We ran r2SCAN meta-GGA on WNb in Pm-3m, #221 and found that its electron-phonon coupling constant λ is 0.277 and its mean free path of electrons at 300 K is 15.58 nm.
When AlB2-type ZrB2 (+1% biaxial strain in the (10-10) plane) is calculated with DFT (PBEsol), the electron-phonon coupling constant λ is 0.118 and the mean free path of electrons at 300 K is 47.81 nm.
When fcc Ca (-1.5% biaxial strain in the (001) plane) is calculated with DFT (PBEsol) (remark: doubtful), the electron-phonon coupling constant λ is 0.148.
When α-Pt2Si (+0.75% uniaxial strain along [100]) is calculated with DFT (PBEsol), the electron-phonon coupling constant λ is 0.267 and the mean free path of electrons at 300 K is 35.60 nm.